Calculations on an Au$_{Cd}$ center in rhombohedral ordered Cd$_{0.5}$Zn$_{0.5}$Se (R3m) (1/7 substitution) with SevenNet-l3i5 (machine-learned potential) yield a substitutional energy of 1.76 eV.